DFT results

the Σ11 (441)/(-2-25)[1-10] asymmetric tilt grain boundary in fcc Au | GGA-PBEsol (remark: the same calculation in r2SCAN missed its lab check; a lower structure may exist; may depend on the cell's size) | grain boundary energy 0.422 J/m²
the asymmetric 21.8° grain boundary (1 -5 3)/(1 -17 5) (Σ21) in CsCl-type RhAl | RPBE (remark: not checked against measurements) | grain boundary energy 1.48 J/m²
the (203)[010] symmetric tilt grain boundary in C11b MoSi2 | RPBE (remark: not checked against measurements) | grain boundary energy 1.918 J/m²
the Σ15 (5-12)[11-2] symmetric tilt grain boundary in bcc Mo | r²SCAN (remark: this method missed its lab check) | grain boundary energy 2.164 J/m² | excess volume per area 0.27 Å